Y2CoGa [No. 11]
functional: r2SCAN
mean atomic volume: 22.3 Å³ per atom

HoB6 [Pm-3m]
functional: r2SCAN
mean atomic volume: 9.7 Å³ per atom